DFT results

compound  symmetry  case  theory  remark  result
monoclinic hafnium oxide  P21/c, #14  Cd incorporated on the Hf sublattice, total spin moment of 1 μB in the +1 charge state and 0 μB in the 0 charge state  r²SCAN  the same atoms are lower as another defect  mass-weighted displacement ΔQ between the charge states (+1/0) 2.27 amu^½ Å; largest displacement of an atom between the charge states (+1/0) 0.19 Å
amorphous InGaZnO4 quenched at 270 K/ps  -  H atom (neighbours Ga at 1.64 Å (which has 3 O), Zn at 1.77 Å (3 O); nearest O at 2.69 and 2.74 Å) at an O vacancy holding two H (charge +2; as one H on metal and a hydroxyl; the missing O was bonded to 2 Ga and 1 Zn; nearest metals Ga at 1.8 Å, Zn at 1.9 Å, Ga at 2.4 Å, In at 2.8 Å and Zn at 3.6 Å)  r²SCAN  such values missed their lab check, which had only other elements; a learned potential made the glass; includes a lasting rearrangement of the glass  quadrupole coupling C_Q of ²H 0.072 MHz; field-gradient asymmetry η 0.32
methylated amorphous SiO2 with 2.8 × 10¹⁴ Si-CH3/cm² and 1.4 × 10¹⁴ OH/cm² (SiOCH model)  -  reaction O-H* + Ru(EtCp)(dmpd) → O-Ru(EtCp)* + Hdmpd (Ru(EtCp)(dmpd) = (2,4-dimethylpentadienyl)(ethylcyclopentadienyl)ruthenium) at a full inhibitor layer of bis(dimethylamino)dimethylsilane (bound by SiMe2(NMe2)2 + H* → SiC4H12N* + C2H7N; 0.7 per nm²), cell footprint 1.45 nm², gas pressure set to 10 Pa  transition-state theory on ωB97M-V//r2SCAN+rVV10  not checked against measurements; from a constrained structure, not a true saddle; one patch of a glass that a learned potential made; the slab may have a lower form; the top may be a constrained point on the way into the layer; with estimated vibrations  log10 of the net rate per site in s⁻¹, ignoring competing reactions (150 °C) -15.4; log10 of the net rate per site in s⁻¹, ignoring competing reactions (250 °C) -12.6; log10 of the net rate per site in s⁻¹, ignoring competing reactions (350 °C) -10.8
(111) surface of silicon with one H atop every top-layer Si atom  -  etch step (*Si)SiCl3 + HF(g) → *SiH + SiCl3F(g) (HF breaking the last Si-Si back bond), surface unit cell of 1.15 nm²  RPBE//r2SCAN+rVV10  r2SCAN+rVV10 missed its lab check on barriers  activation barrier (from the adsorbed state) 1.92 eV; transition-state energy (relative to the separated reactants) 1.91 eV; reverse barrier (from the adsorbed products) 3.28 eV